Relaxed structures from a DFT study of Sb on Al's site at the Al core of the 90° Shockley partial in AlSb (F-43m)

They can include metastable forms and reference structures, such as a clean host or a free molecule. Learned potentials proposed many of the starting structures, and made any amorphous part.

The defect in the dipole's cell (Al287Sb289, charge +3, net moment 1 μB), relaxed in r2SCAN:
576
Lattice="21.3824 -21.4636 0.0156 23.9224 21.4636 -0.0279 0 0 17.4789" pbc="T T T"
Sb 22.242 -18.337 0.016
Al 24.733 -17.425 0.02
Sb 24.628 -14.751 0.012
Sb 17.071 -14.748 0.013
Al 19.598 -13.852 0.015
Al 27.108 -13.806 0.005
Sb 11.958 -11.183 0.022
Sb 19.563 -11.17 0.009
Sb 27.087 -11.146 0.003
Al 22.088 -10.28 0.007
Sb 22.127 -7.599 0.004
Sb 29.622 -7.61 0
Al 9.372 -6.691 0.013
Al 24.651 -6.698 0.002
Al 32.133 -6.748 0.021
Sb 32.195 -4.073 0.021
Sb 9.271 -3.999 0.015
Sb 24.781 -4.018 -0.002
Al 4.166 -3.124 0.017
Al 19.804 -3.134 -0.003
Al 1.224 0.457 0.029
Sb 8.28 3.145 -0.003
Sb 23.035 3.129 -0.005
Sb 38.589 3.086 0.015
Al 25.576 4.044 -0.005
Al 41.112 4.037 -0.006
Al 18.165 4.099 0.001
Sb 33.327 6.648 0.036
Sb 18.208 6.748 0.004
Sb 25.693 6.717 -0.001
Al 20.717 7.625 -0.001
Al 28.231 7.602 0.006
Al 35.872 7.569 0.003
Sb 13.216 10.269 -0.014
Sb 20.731 10.287 0.005
Sb 28.268 10.283 0.002
Al 15.724 11.132 0.027
Al 23.236 11.19 -0.004
Al 30.801 11.17 0.016
Sb 23.191 13.864 -0.007
Sb 30.771 13.859 -0.002
Al 18.189 14.677 -0.009
Al 25.7 14.758 -0.009
Sb 25.58 17.434 -0.018
Al 20.551 18.316 -0.017
Sb 3.779 -0.457 0.102
Al 8.598 0.475 0.093
Al 33.305 3.945 0.09
Sb 15.695 13.787 0.074
Al 34.717 -3.277 0.216
Al 15.339 0.726 0.274
Sb 35.251 -0.668 0.737
Sb 12.771 0.698 1.449
Sb 37.896 -0.665 1.934
Sb 13.33 -3.916 2.024
Al 13.257 -6.639 2.118
Sb 31.34 -0.5 2.126
Al 26.479 0.469 2.104
Sb 11.947 3.359 2.066
Al 9.456 7.651 2.121
Sb 18.488 -18.322 2.197
Al 20.998 -17.417 2.204
Sb 20.871 -14.746 2.197
Sb 28.353 -14.707 2.177
Al 15.754 -13.896 2.198
Al 23.38 -13.85 2.196
Sb 15.751 -11.192 2.189
Sb 23.342 -11.176 2.189
Sb 30.828 -11.167 2.168
Al 10.694 -10.251 2.211
Al 18.292 -10.29 2.196
Al 25.847 -10.27 2.191
Al 33.346 -10.347 2.182
Sb 33.338 -7.704 2.187
Sb 18.337 -7.598 2.199
Sb 25.88 -7.599 2.186
Sb 10.703 -7.532 2.198
Al 20.881 -6.71 2.192
Al 28.392 -6.718 2.181
Sb 5.486 -4.002 2.208
Sb 21.018 -4.027 2.195
Sb 28.492 -4.042 2.178
Al 38.262 -3.307 2.192
Al 31.004 -3.175 2.2
Al 8.004 -3.058 2.236
Al 15.976 -3.113 2.155
Al 23.563 -3.113 2.181
Sb 23.916 -0.446 2.161
Al 19.075 0.462 2.201
Al 42.8 0.477 2.16
Sb 4.595 3.12 2.188
Sb 19.31 3.129 2.189
Sb 26.839 3.132 2.17
Al 37.184 3.891 2.196
Al 21.828 4.04 2.184
Al 29.42 4.001 2.18
Al 7.037 4.105 2.155
Al 14.456 4.215 2.173
Sb 37.134 6.61 2.18
Sb 21.934 6.71 2.185
Sb 29.507 6.689 2.184
Sb 14.462 6.84 2.186
Al 16.989 7.634 2.192
Al 24.451 7.62 2.185
Al 32.063 7.558 2.23
Sb 16.982 10.281 2.208
Sb 24.487 10.297 2.184
Sb 32.09 10.267 2.2
Al 19.482 11.172 2.19
Al 27.009 11.193 2.185
Sb 19.435 13.835 2.191
Sb 26.979 13.875 2.18
Al 21.928 14.745 2.181
Al 29.502 14.777 2.185
Sb 21.805 17.417 2.17
Al 24.292 18.331 2.167
Sb 23.944 21.003 2.183
Al 35.833 -6.854 2.301
Sb 16.567 -0.481 2.266
Al 5.08 0.467 2.261
Sb 34.536 3.036 2.325
Sb 35.796 -4.205 2.429
Sb 7.686 -0.384 2.423
Al 33.789 0.457 2.658
Sb 12.862 -0.463 4.108
Al 38.907 0.456 4.237
Sb 14.511 -7.533 4.337
Al 12.117 -3.096 4.255
Sb 27.589 -0.454 4.329
Sb 41.495 -0.461 4.28
Al 30.096 0.463 4.256
Sb 15.58 3.15 4.33
Al 41.107 4.028 4.346
Sb 10.723 6.794 4.286
Al 20.55 18.336 4.347
Sb 22.255 -18.333 4.388
Al 24.748 -17.424 4.392
Sb 17.068 -14.757 4.377
Sb 24.625 -14.756 4.382
Al 19.596 -13.861 4.38
Al 27.115 -13.849 4.379
Sb 11.96 -11.192 4.388
Sb 19.566 -11.181 4.376
Sb 27.073 -11.188 4.373
Al 22.09 -10.288 4.375
Al 29.576 -10.318 4.359
Al 14.487 -10.249 4.364
Sb 29.574 -7.667 4.366
Sb 22.132 -7.609 4.371
Al 32.094 -6.888 4.373
Al 17.076 -6.679 4.379
Al 24.651 -6.702 4.369
Al 9.445 -6.575 4.389
Sb 32.089 -4.255 4.362
Sb 39.487 -4.101 4.405
Sb 17.181 -3.983 4.389
Sb 24.778 -4.027 4.364
Sb 9.454 -3.833 4.39
Al 4.148 -3.132 4.386
Al 19.775 -3.116 4.376
Al 27.301 -3.125 4.36
Sb 3.802 -0.458 4.405
Sb 20.157 -0.453 4.437
Al 1.263 0.467 4.371
Al 15.366 0.484 4.417
Al 22.722 0.463 4.379
Sb 23.047 3.128 4.367
Sb 30.666 3.094 4.392
Sb 38.564 3.114 4.362
Sb 8.206 3.253 4.369
Al 18.095 4.041 4.366
Al 25.589 4.04 4.357
Al 10.672 4.147 4.356
Sb 33.323 6.638 4.443
Sb 18.182 6.704 4.376
Sb 25.707 6.719 4.364
Al 20.695 7.599 4.369
Al 28.245 7.615 4.365
Al 35.872 7.556 4.374
Al 13.217 7.667 4.373
Sb 13.208 10.307 4.373
Sb 20.72 10.266 4.37
Sb 28.292 10.305 4.365
Al 15.733 11.119 4.403
Al 23.225 11.178 4.37
Al 30.828 11.213 4.376
Sb 15.715 13.763 4.446
Sb 23.184 13.852 4.365
Sb 30.833 13.922 4.364
Al 18.19 14.696 4.386
Al 25.692 14.75 4.363
Sb 25.567 17.425 4.353
Al 33.292 3.932 4.511
Al 34.51 -3.303 4.606
Al 8.79 0.668 4.683
Sb 34.006 -0.682 5.144
Al 11.139 0.715 5.782
Sb 31.349 -0.671 6.308
Sb 15.771 -11.157 6.546
Sb 30.833 -11.173 6.54
Al 13.256 -6.628 6.539
Sb 21.026 -4.031 6.55
Sb 13.319 -3.903 6.531
Al 30.957 -3.301 6.536
Sb 37.903 -0.511 6.473
Al 26.456 0.485 6.537
Al 42.778 0.463 6.469
Sb 11.921 3.188 6.462
Al 21.811 4.028 6.549
Al 14.402 4.086 6.508
Sb 14.442 6.738 6.535
Al 9.475 7.636 6.5
Al 24.448 7.608 6.549
Sb 26.972 13.859 6.545
Al 21.927 14.75 6.548
Al 29.495 14.755 6.545
Sb 21.808 17.427 6.535
Al 24.298 18.34 6.538
Sb 23.96 21.016 6.517
Sb 18.464 -18.333 6.562
Al 20.982 -17.43 6.571
Sb 20.86 -14.756 6.569
Sb 28.361 -14.705 6.576
Al 23.371 -13.862 6.569
Al 15.798 -13.848 6.562
Sb 23.331 -11.188 6.563
Al 10.696 -10.253 6.573
Al 18.309 -10.276 6.558
Al 25.837 -10.287 6.557
Al 33.34 -10.317 6.576
Sb 33.334 -7.672 6.583
Sb 18.35 -7.593 6.551
Sb 25.861 -7.619 6.557
Sb 10.707 -7.534 6.569
Al 28.374 -6.757 6.554
Al 35.842 -6.845 6.64
Al 20.891 -6.709 6.554
Sb 28.443 -4.093 6.553
Sb 5.469 -4.029 6.56
Al 38.224 -3.191 6.567
Al 7.98 -3.078 6.571
Al 15.935 -3.073 6.594
Al 23.571 -3.117 6.551
Sb 23.927 -0.453 6.56
Al 4.92 0.466 6.631
Al 18.876 0.464 6.611
Sb 4.595 3.132 6.57
Sb 19.28 3.118 6.556
Sb 26.82 3.145 6.552
Al 29.385 4.033 6.551
Al 37.28 4.014 6.582
Al 7.05 4.106 6.587
Sb 21.927 6.702 6.553
Sb 29.494 6.714 6.559
Sb 37.193 6.699 6.557
Al 16.954 7.6 6.56
Al 32.045 7.591 6.598
Sb 16.971 10.254 6.585
Sb 24.484 10.284 6.551
Sb 32.085 10.29 6.568
Al 19.477 11.144 6.556
Al 27.007 11.178 6.551
Sb 19.445 13.806 6.555
Sb 35.808 -4.195 6.718
Sb 7.434 -0.445 6.693
Sb 34.742 3.086 6.7
Sb 16.256 -0.395 6.752
Al 35.473 0.501 7.023
Sb 11.251 -0.433 8.295
Al 11.821 -3.066 8.633
Al 39.155 0.446 8.605
Al 30.357 0.458 8.611
Al 10.739 4.138 8.648
Al 27.115 -13.809 8.749
Sb 19.563 -11.169 8.75
Sb 27.09 -11.149 8.743
Al 14.496 -10.275 8.735
Al 22.088 -10.28 8.748
Al 29.6 -10.278 8.727
Sb 14.539 -7.575 8.706
Sb 22.127 -7.6 8.746
Sb 29.623 -7.613 8.738
Al 17.094 -6.707 8.739
Al 24.651 -6.699 8.743
Sb 39.479 -4.127 8.724
Sb 17.226 -4.024 8.736
Sb 24.781 -4.019 8.741
Al 19.796 -3.134 8.738
Al 27.31 -3.112 8.733
Sb 20.163 -0.47 8.737
Sb 27.761 -0.452 8.658
Sb 41.661 -0.468 8.689
Al 22.697 0.467 8.723
Sb 8.305 3.147 8.737
Sb 23.032 3.129 8.736
Sb 30.698 3.114 8.709
Sb 15.601 3.282 8.734
Al 25.574 4.045 8.736
Al 41.112 4.038 8.733
Al 18.128 4.083 8.738
Sb 18.197 6.736 8.745
Sb 25.693 6.718 8.74
Sb 10.717 6.779 8.682
Al 13.221 7.626 8.72
Al 20.707 7.619 8.738
Al 28.231 7.604 8.746
Al 35.872 7.571 8.742
Sb 13.218 10.269 8.727
Sb 20.728 10.283 8.745
Sb 28.27 10.286 8.742
Al 23.234 11.188 8.736
Sb 23.192 13.863 8.733
Sb 30.778 13.866 8.738
Al 18.189 14.677 8.731
Al 25.702 14.76 8.731
Sb 25.585 17.436 8.722
Al 20.55 18.315 8.723
Sb 22.246 -18.336 8.758
Al 24.738 -17.424 8.766
Sb 24.632 -14.751 8.753
Sb 17.07 -14.746 8.752
Al 19.597 -13.851 8.755
Sb 11.958 -11.181 8.762
Al 9.379 -6.677 8.757
Al 32.134 -6.748 8.761
Sb 32.195 -4.074 8.76
Sb 9.29 -3.985 8.76
Al 4.174 -3.121 8.758
Sb 3.794 -0.454 8.841
Al 1.234 0.459 8.768
Al 8.71 0.484 8.835
Sb 38.588 3.087 8.754
Al 33.305 3.945 8.829
Sb 33.327 6.649 8.775
Al 15.724 11.132 8.769
Al 30.804 11.175 8.756
Sb 15.696 13.787 8.814
Al 34.717 -3.277 8.955
Al 15.139 0.687 8.979
Sb 35.25 -0.668 9.476
Al 12.664 0.694 10.27
Sb 37.895 -0.665 10.673
Sb 13.317 -3.921 10.767
Al 26.475 0.469 10.844
Sb 11.931 3.208 10.82
Sb 18.488 -18.322 10.936
Al 20.998 -17.417 10.942
Sb 20.872 -14.745 10.936
Sb 28.363 -14.714 10.917
Al 15.753 -13.894 10.937
Al 23.381 -13.85 10.935
Sb 15.75 -11.189 10.928
Sb 23.343 -11.177 10.929
Sb 30.829 -11.168 10.909
Al 18.29 -10.287 10.936
Al 25.849 -10.272 10.93
Al 33.347 -10.347 10.923
Sb 33.338 -7.704 10.927
Sb 18.333 -7.594 10.939
Sb 25.881 -7.601 10.925
Sb 10.704 -7.532 10.939
Al 20.878 -6.708 10.932
Al 28.394 -6.72 10.92
Al 13.256 -6.633 10.86
Sb 5.497 -3.996 10.948
Sb 21.012 -4.026 10.935
Sb 28.494 -4.044 10.917
Al 38.262 -3.306 10.931
Al 31.004 -3.175 10.939
Al 15.947 -3.102 10.893
Al 23.558 -3.113 10.921
Sb 31.342 -0.501 10.866
Sb 23.909 -0.447 10.902
Al 19.006 0.468 10.923
Al 42.799 0.477 10.895
Sb 4.606 3.119 10.93
Sb 19.292 3.129 10.923
Sb 26.838 3.131 10.909
Al 37.184 3.892 10.935
Al 21.814 4.038 10.921
Al 29.42 4 10.919
Al 7.055 4.094 10.896
Al 14.383 4.18 10.909
Sb 37.134 6.611 10.919
Sb 21.929 6.708 10.923
Sb 29.506 6.688 10.923
Sb 14.454 6.811 10.926
Al 9.466 7.65 10.864
Al 16.972 7.621 10.932
Al 24.447 7.619 10.924
Sb 16.978 10.271 10.948
Sb 24.486 10.296 10.923
Sb 32.09 10.267 10.94
Al 19.478 11.167 10.929
Al 27.009 11.194 10.924
Sb 19.434 13.832 10.93
Sb 26.983 13.877 10.919
Al 21.926 14.743 10.919
Al 29.507 14.782 10.925
Sb 21.805 17.416 10.908
Al 24.292 18.33 10.905
Sb 23.942 21.002 10.915
Al 10.692 -10.249 10.951
Al 35.834 -6.854 11.041
Al 8.02 -3.049 10.98
Sb 16.476 -0.458 10.986
Al 5.109 0.469 10.994
Al 32.062 7.558 10.97
Sb 34.536 3.036 11.064
Sb 35.796 -4.205 11.168
Sb 7.73 -0.371 11.151
Al 33.79 0.457 11.399
Sb 12.794 -0.441 12.734
Al 12.136 -3.047 13.004
Sb 41.495 -0.461 13.017
Al 30.096 0.463 12.994
Al 38.907 0.456 12.975
Al 10.716 4.149 13.033
Sb 10.721 6.794 13.037
Sb 22.254 -18.333 13.125
Al 24.747 -17.425 13.128
Sb 17.067 -14.757 13.116
Sb 24.626 -14.758 13.12
Al 19.596 -13.861 13.118
Al 27.118 -13.853 13.114
Sb 11.96 -11.193 13.127
Sb 19.566 -11.181 13.114
Sb 27.075 -11.191 13.112
Al 22.09 -10.287 13.113
Al 29.576 -10.319 13.098
Al 14.487 -10.248 13.105
Sb 29.574 -7.668 13.106
Sb 22.131 -7.609 13.109
Sb 14.509 -7.533 13.078
Al 32.094 -6.888 13.112
Al 17.07 -6.673 13.118
Al 24.651 -6.703 13.108
Al 9.446 -6.568 13.129
Sb 32.09 -4.255 13.101
Sb 39.487 -4.101 13.144
Sb 17.167 -3.975 13.124
Sb 24.778 -4.027 13.101
Sb 9.469 -3.828 13.132
Al 4.147 -3.133 13.12
Al 19.76 -3.115 13.113
Al 27.301 -3.126 13.098
Sb 3.796 -0.46 13.122
Sb 27.589 -0.455 13.067
Al 1.261 0.466 13.099
Al 22.696 0.464 13.11
Sb 15.567 3.134 13.056
Sb 23.039 3.127 13.102
Sb 30.666 3.094 13.13
Sb 38.564 3.114 13.101
Sb 8.238 3.261 13.112
Al 18.074 4.032 13.104
Al 25.584 4.038 13.094
Al 41.106 4.029 13.084
Sb 18.177 6.697 13.113
Sb 25.704 6.718 13.101
Al 20.688 7.595 13.107
Al 28.243 7.614 13.103
Al 35.872 7.556 13.113
Al 13.214 7.666 13.104
Sb 13.21 10.306 13.113
Sb 20.718 10.263 13.108
Sb 28.291 10.304 13.104
Al 15.733 11.118 13.14
Al 23.223 11.176 13.108
Al 30.828 11.214 13.115
Sb 23.182 13.85 13.104
Sb 30.835 13.922 13.103
Al 18.19 14.696 13.124
Al 25.69 14.748 13.1
Sb 25.566 17.423 13.091
Al 20.55 18.336 13.086
Sb 20.118 -0.448 13.159
Al 15.267 0.466 13.159
Al 33.292 3.931 13.25
Sb 33.323 6.637 13.181
Sb 15.716 13.763 13.185
Al 34.511 -3.303 13.345
Al 8.793 0.671 13.443
Sb 34.007 -0.682 13.884
Al 11.176 0.7 14.49
Sb 31.349 -0.67 15.047
Sb 37.905 -0.511 15.213
Al 42.778 0.462 15.206
Sb 11.927 3.178 15.179
Al 14.405 4.083 15.228
Al 9.47 7.641 15.234
Sb 18.463 -18.334 15.3
Al 20.981 -17.431 15.307
Sb 20.859 -14.756 15.307
Sb 28.358 -14.706 15.316
Al 23.37 -13.862 15.305
Al 15.798 -13.848 15.302
Sb 15.771 -11.158 15.286
Sb 23.331 -11.188 15.301
Sb 30.831 -11.17 15.283
Al 10.694 -10.257 15.311
Al 18.308 -10.276 15.296
Al 25.837 -10.287 15.293
Al 33.339 -10.317 15.312
Sb 33.334 -7.672 15.323
Sb 18.349 -7.592 15.287
Sb 25.861 -7.619 15.295
Sb 10.705 -7.54 15.306
Al 28.374 -6.756 15.293
Al 20.89 -6.707 15.292
Al 13.253 -6.632 15.282
Sb 28.443 -4.093 15.292
Sb 5.459 -4.037 15.298
Sb 21.024 -4.029 15.283
Sb 13.311 -3.913 15.27
Al 30.957 -3.301 15.275
Al 38.224 -3.191 15.306
Al 7.967 -3.086 15.293
Al 15.923 -3.081 15.339
Al 23.569 -3.117 15.287
Sb 23.919 -0.452 15.286
Al 26.451 0.484 15.269
Sb 4.591 3.129 15.305
Sb 19.279 3.117 15.289
Sb 26.818 3.144 15.289
Al 21.811 4.026 15.286
Al 29.383 4.032 15.289
Al 37.28 4.014 15.322
Al 7.045 4.104 15.31
Sb 14.443 6.735 15.27
Sb 21.926 6.7 15.29
Sb 29.493 6.712 15.297
Sb 37.193 6.698 15.296
Al 16.955 7.599 15.297
Al 24.448 7.606 15.287
Al 32.044 7.589 15.337
Sb 16.971 10.253 15.323
Sb 24.482 10.282 15.29
Sb 32.083 10.288 15.307
Al 19.477 11.144 15.295
Al 27.005 11.175 15.289
Sb 19.444 13.805 15.294
Sb 26.968 13.855 15.284
Al 21.927 14.749 15.286
Al 29.49 14.749 15.282
Sb 21.807 17.426 15.274
Al 24.296 18.339 15.275
Sb 23.96 21.015 15.251
Al 35.842 -6.844 15.378
Sb 7.385 -0.455 15.409
Al 4.886 0.457 15.357
Al 18.867 0.464 15.352
Sb 34.742 3.086 15.44
Sb 35.809 -4.194 15.457
Sb 16.244 -0.4 15.472
Al 35.475 0.501 15.763
Sb 11.074 -0.487 16.998
Al 39.157 0.446 17.345
Al 30.355 0.459 17.349
Al 10.701 4.138 17.316
Sb 14.541 -7.579 17.445
Al 11.809 -3.109 17.374
Sb 27.757 -0.451 17.393
Sb 41.665 -0.467 17.429
Sb 30.697 3.115 17.447
Sb 10.714 6.78 17.423
Al 13.222 7.626 17.45
Al 14.497 -10.279 17.476
Al 29.598 -10.275 17.466
Al 17.097 -6.712 17.478
Sb 39.48 -4.127 17.464
Sb 17.235 -4.029 17.469
Al 27.31 -3.111 17.471
Sb 20.177 -0.472 17.466
Al 22.707 0.467 17.458
Sb 15.634 3.32 17.464
